Formula  Symmetry  Functional  ΔH_f [eV per atom]
Y6NiRu5  No. 65  DFT (r2SCAN)  -0.31
CuBe2GaTe4  No. 121  r2SCAN+rVV10  -0.37
La2C  No. 64  r2SCAN+rVV10  -0.22
SrLa2Se3  No. 71  r2SCAN+rVV10  -2.27
CaMgAl  No. 38  DFT (r2SCAN)  -0.22
C6H12PON3  R3m  r2SCAN+rVV10  -0.19
Pd6Ag5As  Immm  DFT (r2SCAN)  -0.17
ZnGeSe2  P3m1  r2SCAN+rVV10  -0.45